DFT results

Crystal	Symmetry	Method	Refractive index	Birefringence
RbAc2CuTeSe3	Cmcm	r2SCAN, of the electrons alone, at long wavelengths	2.399	0.169